At the rev-vdW-DF2 level, cesium vanadium chloride (CsVCl6) in R-3m, no. 166 (remark: doubtful: it includes the strain energy of another functional's geometry) shows a formation energy of -1.48 eV/atom.